DFT results

Within rev-vdW-DF2, O at a subsurface interstitial site of Rh(100) (O adlayer at 10.4 at./nm² (6 at./cell), most weakly held atom buried at its energetically preferred site 2.15–4.3 Å down, rest of the layer still on the surface) (remark: the layer reconstructs the surface, and other reconstructions may be lower) is found to have a frozen-host frequency of the lowest-lying of the three vibrational modes of the oxygen atom of 533 cm⁻¹, an O vibrational frequency (second highest of three modes, frozen lattice) of 571 cm⁻¹ and a highest of three vibrational eigenfrequencies with only the O atom free to move of 580 cm⁻¹.
Within rev-vdW-DF2, the oxygen atom adsorbed on the Al termination of Al3Ta(110) (least tightly bound of 7 adsorbed O per cell (10.0 per nm²), on its energetically most favorable site, with the others kept on the surface) (remark: metastable, as a structure with one of the layer's atoms under the surface lies lower) is found to have a frozen-host frequency of the lowest-lying of the three vibrational modes of the oxygen atom of 370 cm⁻¹, an O vibrational frequency (second highest of three modes, frozen lattice) of 486 cm⁻¹ and a highest of three vibrational eigenfrequencies with only the O atom free to move of 629 cm⁻¹.